Computed values

Task: estimate the GGA-PBEsol result for neutral Si on the vanadium site (Si_V) in VNi2Si3 (No. 115) (24 atoms/cell).
Answer: density of states within about 0.4 eV of the Fermi level 0.560 states/eV per atom, spin polarisation near the Fermi level 10.64 %, net spin moment of the cell 1.088 μB and largest spin moment on one atom 0.541 μB

Task: estimate the PET-OMat-S (machine-learned potential) result for TaW4 (I4/m).
Answer: volume 17 Å³/atom

Q: What does SG4 give for the (101) surface of TiTa4W5 (P4/mmm) (9.4 Å film) (remark: doubtful: it includes the strain energy of another functional's geometry)?
A: The surface energy is 3.6 J/m2.

Q: What does v2-sregTM give for an ordered TiIn0.5Al0.5(110) slab (No. 123) (4.1 Å slab)?
A: The work function is 4.1 eV.

Task: estimate the GGA-PBEsol result for a Sb dopant on a Ge site (Sb_Ge) in Mn2Ge (No. 194) (1 out of 12).
Answer: substitution energy 1.0 eV

Task: estimate the r2SCAN+D3(BJ)-ATM result for an Al2O3(001) slab (No. 14) (5.0 Å slab).
Answer: calculated smallest direct gap 4.633 eV
In the lab, bulk Al2O3 (α, R-3c) shows a band gap of 8.8 eV (300 K).

Task: estimate the BEEF-vdW result for YFe4Sn6 (I-42m).
Answer: density of states within about 0.4 eV of the Fermi level 0.764 states/eV per atom, spin polarisation near the Fermi level -27.11 % and largest spin moment on one atom 2.115 μB

Task: estimate the r²SCAN result for a GaAlAsSb(010) slab (No. 26) (14.4 Å slab).
Answer: calculated band gap 0.6 eV

Task: estimate the MACE-MPA-0+D3(BJ) (machine-learned potential) result for a neutral native Sn interstitial (Sn_i) in ZrTi2SnS8 (No. 10) (vs. pure elements, 24 atoms/cell).
Answer: formation energy -0.2 eV

Q: What does optPBE-vdW give for a Ni4Zn(101) slab (No. 87) (8.9 Å slab) (remark: doubtful: it includes the strain energy of another functional's geometry)?
A: The surface energy is 2.3 J/m2.

Task: estimate the HSE result for TiIrGe (P-6m2).
Answer: volume 15 Å³/atom

Task: estimate the GGA-PBEsol result for a neutral Zn vacancy (V_Zn) in SrMg8Zn4 (No. 12) (26 atoms/cell).
Answer: density of states within about 0.4 eV of the Fermi level 0.412 states/eV per atom